DFT results

GGA-PBEsol predicts that the (10-10) surface of WCo (R-3m) (5.4 Å film) has a surface energy σ of 2.90 J/m².